First-principles data

MACE-MPA-0 (machine-learned potential) run on NiSiP [F4̄3m] finished: lowest optical phonon at the zone centre (negative if imaginary) = 177.4 cm⁻¹
r2SCAN+SOC run on Ba₂OsBiO₆ [R3̄], at 3 GPa (remark: not the ground state) finished: magnetic moment = 0.29 μB/atom
HISS+SOC run on K₃AuI₂ [I4/mmm] finished: elastic constant C13 = 3.28 GPa, elastic constant C33 = 26.42 GPa, elastic constant C44 = 3.52 GPa, Poisson's ratio (Hill average) = 0.277, longitudinal speed of sound in a polycrystal = 2.288 km/s, transverse speed of sound in a polycrystal = 1.271 km/s
CHGNet 0.3.0 (machine-learned potential) run on Si₇C [P4̄m2], +0.5% biaxial strain in the (001) plane (remark: doubtful: it relaxed to a cell whose proportions differ from the given one's by over 8%) finished: volume = 16.9 Å³/atom
PBEsol run on MgYSn₂ [P4/mmm] finished: volume = 23.9 Å³/atom
r2SCAN run on In4PAs2Sb [P-4m2] finished: density = 5.389 g/cm³, mean distance to the nearest neighbour = 2.649 Å, lattice constant a = 4.368 Å, lattice constant c = 12.31 Å, mean distance from the In site to its 4 nearest neighbours = 2.673 Å
r2SCAN run on Lu₂Zn₂AsSbO₂ [P4mm] finished: theoretical smallest direct gap = 0.978 eV
PBEsol run on GaAl₂B₂As₅ [R3m] finished: lowest optical phonon at the zone centre (negative if imaginary) = 49.61 cm⁻¹, mean lattice thermal conductivity at 300 K = 23.12 W/(m K), lattice thermal conductivity across the c axis at 300 K = 27.39 W/(m K), mean lattice thermal conductivity at 300 K with a single isotope of each element = 23.50 W/(m K)
HSE06 run on Mo₃CP₂ [R32] finished: theoretical band gap = 0.00 eV
PBEsol run on Cs₄Ag₂TaNbSe₈ [F222] finished: electron effective mass = 2.73 m_e
r2SCAN+rVV10 run on Ag₂Pd₃Zn [P4/mmm] finished: theoretical band gap = 0.00 eV
LDA run on MgZn₃S₄ [P4̄3m], -4.5% biaxial strain in the (001) plane, other dimensions held finished: energy relative to the unstrained cell = 46.80 meV/atom, mean in-plane stress, positive in tension = -9.382 GPa
HSE06 run on SrMg2H6 [P-31m], -1.5% biaxial strain in the (11-20) plane finished: volume = 12.8 Å³/atom
HSE03 run on WV [Fd3̄m] finished: theoretical band gap = 0.00 eV
r2SCAN run on TiO₂ [Ibam] (remark: without LO-TO splitting) finished: highest zone-center phonon = 991 cm-1 [observed: TiO2 (rutile, P42/mnm): highest zone-centre phonon = 826 cm⁻¹ (single crystal, B2g mode)]
optB88-vdW run on CuAuIn₄ [P4/mmm] finished: volume = 23.4 Å³/atom
PBEsol run on Ni₂Ga₂Al [P3̄m1], +1% biaxial strain in the (0001) plane, other dimensions held finished: lowest optical phonon at the zone centre (negative if imaginary) = 142.5 cm⁻¹
LDA run on RbGaBr6 [P1] finished: theoretical smallest direct gap = 2.141 eV
PBEsol+DMFT run on YRu₂SiP [I4mm], on the lattice of YFe2SiP finished: largest lasting moment of a d shell in the paramagnet = 0.063 μB, largest instantaneous moment of a d shell = 1.411 μB, mass enhancement of the quasiparticles = 1.076
HSE06 run on MnCr₂SnO₆ [R3] finished: volume = 10.6 Å³/atom
optB88-vdW run on PtPd₂ [P3̄m1], +3% biaxial strain in the (0001) plane (remark: without LO-TO splitting) finished: highest zone-center phonon = 194 cm-1
SevenNet-0 (machine-learned potential) run on ω-Mo (remark: without LO-TO splitting) finished: highest zone-center phonon = 130 cm-1
PBEsol run on Y₂HfIn₃ [P4/mmm] finished: resistivity times mean free path, ρλ (in the basal plane) = 11.25 10⁻¹⁶ Ω m², resistivity times mean free path, ρλ (along c) = 27.25 10⁻¹⁶ Ω m², Poisson's ratio (Hill average) = 0.284, longitudinal speed of sound in a polycrystal = 3.924 km/s, transverse speed of sound in a polycrystal = 2.155 km/s, elastic Debye temperature = 249.5 K
r2SCAN run on TaZnPtNi [I4̄m2] finished: density = 14.66 g/cm³, mean distance to the nearest neighbour = 2.678 Å, lattice constant a = 3.787 Å, lattice constant c = 7.896 Å, mean distance from the Zn site to its 12 nearest neighbours = 2.716 Å
HSE12s run on Zr2Te4SeS [Pm] finished: theoretical band gap = 0.00 eV
LDA run on TaRh₂Al [P4/mmm] finished: formation energy = -0.83 eV/atom
HSE06+D3 run on BI₃ [P6₃/m], at 6 GPa finished: theoretical band gap = 2.78 eV
PET-OMAD-S+D3(BJ) (machine-learned potential) run on NiAs-type BaO, +2% biaxial strain in the (10-10) plane, other dimensions held finished: lowest optical phonon at the zone centre (negative if imaginary) = 78.23 cm⁻¹
PBEsol run on LiHfNO [Pmmn] (remark: doubtful) finished: hole mass (harmonic mean over directions) = 0.423 m_e
PBEsol run on Mg₄S₃Te [Cm] finished: formation energy = -1.24 eV/atom
MACE-MPA-0+D3(BJ) (machine-learned potential) run on Ba₂P₂O₇ [C2/m] finished: formation energy = -2.91 eV/atom
vdW-DF3-opt1 run on hcp Ir finished: density of states within about 0.2 eV of the Fermi level = 1.191 states/eV per atom